crystal  symmetry  system  theory  density of states within about 0.4 eV of the Fermi level [states/eV per atom]
Sc10Sb3Te3  P-62m  Bi substituting for Sc (next to 3 Sb, 2 Sc and 3 Te), 1 in 20  optB88-vdW  0.858